compound, case, functional, remark, electric quadrupole coupling constant C_Q of the O-17 nucleus [MHz]
a-InGaZnO (In:Ga:Zn = 3:1:2), "O atom (bonded to 1 In, 1 Ga and 1 Zn; 3.44 Å from the defect) at an O vacancy holding one H (charge -1; as H on metal; the missing O was bonded to 2 In and 2 Zn; nearest metals In at 1.3 Å, In at 1.7 Å, In at 2.8 Å, Zn at 3.8 Å and Ga at 3.8 Å)", HSE06 on r²SCAN geometries, "such values missed their lab check; a learned potential made the glass; metals trap two of the electrons, and in HSE06 such forms are almost never as stable as charge +1", 6.10